{"compound": "hexagonal MoTe2", "system": "Mn in an interstitial position (Mn_i)", "method": "r2SCAN+rVV10 with HSE06 band edges", "remark": "a lower state may be missing; less sure for a partly filled d or f shell; a charge may not be stable", "(+/0) level relative to the valence band maximum [eV]": 0.11, "(+/0) level's depth below the conduction band minimum [eV]": 1.08}
{"compound": "(111) face of silicon whose topmost atoms each carry a single hydrogen atom", "system": "F atom (in C5H3F6O2; bonded to C; one of 6 alike) of reacted hexafluoroacetylacetone (enol) (turned into C5H3F6O2 (with H from the slab, on Si)), at a coverage of 0.87/nm²", "method": "r2SCAN ΔSCF on r2SCAN+rVV10 geometries", "remark": "not checked against measurements; other products may be lower", "core-level F 1s binding-energy shift relative to F bonded to C in gaseous Hhfac, a mean over 6 such atoms [eV]": -1.70, "initial-state part of the F 1s shift (relative to F bonded to C in gaseous Hhfac, a mean over 6 such atoms) [eV]": -0.80, "final-state (screening) part of the F 1s shift (relative to F bonded to C in gaseous Hhfac, a mean over 6 such atoms) [eV]": -0.90}
{"compound": "amorphous indium zinc oxide with an atomic In:Zn ratio of 1:5", "system": "O atom (bonded to 2 In and 2 Zn; 3.12 Å from the defect) at an O vacancy (charge +2; the missing O was bonded to 2 In and 2 Zn; nearest metals In at 2.2 Å, Zn at 2.2 Å, In at 2.4 Å, Zn at 2.5 Å and Zn at 3.2 Å)", "method": "r²SCAN", "remark": "not checked against measurements; a learned potential made the glass; the structure isn't a minimum in HSE06; without the cell's charged background, about 0.2 eV higher per unit of positive charge; with the core hole its sign may differ", "ΔE_B(O 1s, initial state) with respect to the pristine-film O average [eV]": 0.61, "initial-state ΔBE(O 1s) vs. the same atom without the defect [eV]": 0.09}
{"compound": "bare Ir(111)", "system": "C atom (bonded to 3 H and Si; one of 3 alike) of intact adsorbed SiMe3(OH), coverage 0.98 per nm²", "method": "r2SCAN on r2SCAN+rVV10 geometries", "initial-state Bader charge of C (no core hole) [e]": -0.68, "Bader atomic charge q(C) in the core-hole final state, hole charge counted [e]": -1.44, "increase in the adsorbate's Bader electron population with the core hole (an overestimate of the charge transfer)": 0.27, "initial-state C 1s CLS range over like atoms (max − min) [eV]": 0.24}
{"compound": "interstitial Co in amorphous ZnSnO3", "system": "charge q = +3, E_F − E_VBM = E_g/2, mean of the per-cell minimum-energy sites", "method": "r2SCAN+rVV10 on r2SCAN geometries", "remark": "not checked against measurements; a learned potential made the glass", "incorporation energy with respect to bulk Co [eV]": -1.76, "solution energy relative to a free cobalt atom [eV]": -6.65}
{"compound": "diamond(100)(2×1) with a single H on every dimer atom", "system": "etch step (*C)2(*CH)CH + NF2(g) → (*C)2(*CH)C• + NHF2(g) (NF2• taking H), periodic slab with a lateral area of 1.01 nm²", "method": "HSE06-D3(BJ)//r2SCAN+rVV10 with a ωB97M-V cluster correction", "remark": "not checked against measurements; the product is barely a minimum", "relative energy of the adsorbed product state (separated reactants = 0) [eV]": 0.99, "desorption energy of the gas-phase product [eV]": 0.35}
{"compound": "PtAl2", "space_group": "Fm-3m", "system": "diffusion of interstitial B, B_Pt at rest (Pt ejected), p(B2H6) = p(H2) = 1 bar, infinite dilution, compound formation suppressed", "method": "RPBE + harmonic transition-state theory on rescaled r2SCAN geometries and vibrations", "remark": "not checked against measurements; the lowest interstitial has a host atom off its site, which may take a high barrier to reach; in the undisturbed crystal it would dissolve less, bind to vacancies much more strongly and perhaps move faster; reaching this path from the most stable site may cost more", "log10 permeability in atoms/(m·s) at 100 °C": -7.1, "log10 permeability in atoms/(m·s) at 400 °C": 8.7}
{"compound": "Ni2Al3", "space_group": "P-3m1", "system": "Li migration by the vacancy mechanism, on Al's site, paired with a vacancy of Al", "method": "RPBE on r2SCAN geometries", "remark": "not checked against measurements; the host rearranges differently round the pair and the lone vacancy; in the lowest pair an atom of Ni has filled the Al vacancy and left its own site empty", "solute–vacancy binding enthalpy at 0 K (positive when the pair is bound) [eV]": 0.10}
{"compound": "Ru", "space_group": "P6_3/mmc", "system": "vacancy-mediated K diffusion, substitutional on the Ru site, paired with V_Ru", "method": "optB86b-vdW on r2SCAN geometries", "remark": "not checked against measurements", "migration barrier in all three dimensions [eV]": 2.60, "highest saddle-point energy for solute jumps, relative to the most stable solute–vacancy pair [eV]": 2.60, "solute–vacancy binding enthalpy at 0 K (positive when the pair is bound) [eV]": 1.51}
{"compound": "amorphous indium gallium oxide with an atomic In:Ga ratio of 3:1", "system": "O atom (bonded to 3 In at 2.04 to 2.15 Å) (the lower in coupling of 2 such), pristine, quenched model 6", "method": "LAK on r2SCAN geometries", "remark": "such values missed their lab check; a learned potential made the glass; the sign means little, as η is near 1", "electric quadrupole coupling constant C_Q of the O-17 nucleus [MHz]": -4.43}
{"compound": "In-Ga-Zn oxide (amorphous, 1:2:1 metal atomic ratio)", "system": "Ga atom (bonded to 5 O; to 4 O without the defect; 3.34 Å from the defect) at an O vacancy with one H 3.3 Å away (charge -1; as H on metal; the missing O was bonded to 2 Ga and 1 Zn; the metals nearest to the vacant site are In at 1.5 Å, Ga at 1.8 Å, Zn at 2.1 Å, In at 3.2 Å and Ga at 3.3 Å)", "method": "r²SCAN", "remark": "such values missed their lab check; a learned potential made the glass; metals trap two of the electrons, and in HSE06 such forms are almost never as stable as charge +1", "quadrupole interaction constant C_Q of the ⁷¹Ga nucleus [MHz]": 12.0, "electric-field-gradient (EFG) asymmetry η": 0.70}
{"compound": "W", "space_group": "Pm-3n", "system": "B trapped at a vacancy, the lowest of the inequivalent W sites, B next to 8 W, including the vacancy's formation, B taken from B2H6 with release of H2", "method": "r2SCAN+rVV10 on rescaled r2SCAN geometries", "remark": "not checked against measurements", "heat of solution without zero-point correction [eV]": 2.58, "E_sol incl. r2SCAN ZPE [eV]": 2.21}
{"compound": "bare hexagonal La2O3(0001)", "system": "ordered monolayer of the amine C6H7N (R-NH2 → RNH2*, R = phenyl), grafting density 2.99 molecules/nm², 2 per simulation cell", "method": "optB88-vdW on rev-vdW-DF2 geometries", "remark": "this kind of calculation missed its lab check; such changes were mostly too negative", "work function change upon coating (vacuum level shift, no band bending) [eV]": -0.49}
{"compound": "single Nb atom on freestanding 1T-PtSe2 monolayer with two Se vacancies at nearest sites on opposite faces", "system": "in its adsorbed configuration", "method": "r2SCAN+rVV10", "remark": "this method missed its lab check", "perpendicular distance from the mid-plane of the sheet [Å]": 0.62}
{"compound": "amorphous Ga2O3", "system": "O atom (bonded to 3 Ga; 2.84 Å from the defect) at an O vacancy holding one H (charge +1; as H on metal; the missing O was bonded to 3 Ga; nearest metals Ga at 1.9 Å, Ga at 2.1 Å, Ga at 2.1 Å, Ga at 3.0 Å and Ga at 3.2 Å)", "method": "HSE06 on r2SCAN geometries", "remark": "such values missed their lab check; a learned potential made the glass", "electric quadrupole coupling constant C_Q of the O-17 nucleus [MHz]": 5.73}
{"compound": "gas-phase dissociative ionization e⁻ + Hdmae → NMe2⁺ (rearranged) + CH2CH2OH + 2 e⁻", "system": "parent molecule: 2-dimethylaminoethanol", "method": "PBE0-D3(BJ)//ωB97X-D3(BJ)", "reaction threshold energy from thermochemistry at 0 K [eV]": 9.13}
{"compound": "WC", "space_group": "P-6m2", "system": "WC-type, uniaxial compression along [2-1-10], other stress components relaxed", "method": "r²SCAN", "length of the most stretched W–C bond at 10% compressive strain [Å]": 2.144, "length of the most stretched W–C bond at 12% compressive strain [Å]": 2.137, "length of the most stretched W–C bond at 14% compressive strain [Å]": 2.130, "length of the most stretched W–C bond at 16% compressive strain [Å]": 2.125, "length of the most stretched W–C bond at 18% compressive strain [Å]": 2.130, "length of the most stretched W–C bond at 20% compressive strain [Å]": 2.150}
{"compound": "ZrN", "space_group": "Fm-3m", "system": "sheared along [1-10] on (111), cell otherwise free to relax", "method": "r²SCAN", "strain along the plane normal under 21% shear [%]": 4.3, "strain along the plane normal under 24.5% shear [%]": 5.8, "strain along the plane normal under 28% shear [%]": 7.3, "strain along the plane normal under 31.5% shear [%]": 9.0}
{"compound": "AlCpCl2 adsorbed on Al/Cu-terminated θ-CuAl2(101)", "method": "detailed balance with unit sticking on optB88-vdW//rev-vdW-DF2", "remark": "the same calculation in rev-vdW-DF2 missed its lab check on binding energies", "log10 of the rate constant for desorption in s⁻¹ at 200 °C": -0.9, "log10 of the rate constant for desorption in s⁻¹ at 300 °C": 2.2, "log10 of the rate constant for desorption in s⁻¹ at 400 °C": 4.3}
{"compound": "isolated Cr atom on suspended defect-free single-layer h-BN, strained 2% biaxially in tension", "system": "at the first-order saddle point of the penetration path", "method": "r2SCAN+rVV10", "perpendicular distance from the mid-plane of the sheet [Å]": 0.34, "q_Bader(Cr) [e]": 1.30, "Hirshfeld magnetic moment of Cr [μ_B]": 3.10, "net spin magnetization [μ_B]": 4, "r_min(Cr–N) [Å]": 1.82, "r_min(Cr–B) [Å]": 2.14}
{"compound": "In-Ga-Zn oxide (amorphous, 1:1:2 metal atomic ratio)", "system": "O atom (bonded to 2 In and 2 Zn; 2.73 Å from the defect) at interstitial H (charge -1; as H on metal; nearest metals Zn at 1.7 Å, Zn at 1.8 Å, Zn at 2.8 Å, Zn at 3.0 Å and In at 3.0 Å)", "method": "r²SCAN", "remark": "not checked against measurements; a learned potential made the glass; usually not the lowest form at this charge; without the cell's charged background, about 0.2 eV higher per unit of positive charge; with the core hole its sign may differ", "ΔE_B(O 1s, initial state) with respect to the pristine-film O average [eV]": -0.22, "initial-state ΔBE(O 1s) vs. the same atom without the defect [eV]": -0.04}
{"compound": "Ge", "system": "substitutional As neighboring substitutional P (AsGe–PGe), overall spin moment 1 μB when the defect charge is +1, 0 μB when it is 0, metastable arrangement when it is 0", "method": "DD-r2SCAN", "remark": "the pair isn't bound at some charges; such barriers missed their lab check, and real ones can be far lower", "Marcus electron-capture barrier, q = +1 [eV]": 0.06, "hole capture barrier E_b (classical, CCD, initial charge state q = 0) [eV]": 0.08, "hole capture barrier from Marcus theory (initial charge state 0) [eV]": 0.12}
{"compound": "substitutional N on an O site near the amorphous Al2O3/amorphous InGa3Zn2O8 interface", "system": "site in the amorphous Al2O3 film, 5.2 Å off interface 1, CN = 4 (Al)", "method": "HSE", "remark": "one site in one model; not converged with the cell's size; this method missed its lab check", "trap energy E_T − E_V for the +1/0 transition, with respect to the a-InGa3Zn2O8 valence band [eV]": 1.80, "trap level (+1/0) below E_C of a-InGa3Zn2O8 [eV]": 1.06, "trap energy E_T − E_V for the +1/0 transition, with respect to the a-Al2O3 valence band [eV]": 1.45, "trap level (+1/0) below E_C of a-Al2O3 [eV]": 3.99}
{"compound": "pristine GaAs(110) surface", "system": "reaction ZnEt2 → ZnEt* + Et* (dissociative adsorption), 1.35 nm² slab cell", "method": "r2SCAN+rVV10", "Zn-As bond length of the newly formed bond in the product [Å]": 2.35, "C-Ga bond length of the newly formed bond in the product [Å]": 1.99}